{"compound": "rhombohedral PbSnSeTe", "space_group": "R3m, #160", "system": "under biaxial strain of -3.6% in the (0001) plane", "method": "DFT-PBEsol", "minimum optical phonon frequency ω_min at the Γ point (imaginary modes negative) [cm-1]": 40.74}
{"compound": "ZrCl", "system": "sheet, biaxially strained in plane by +0.8%", "method": "PET-OMAD-S (machine-learned potential)", "minimum optical phonon frequency ω_min at the Γ point (imaginary modes negative) [cm-1]": 85.88}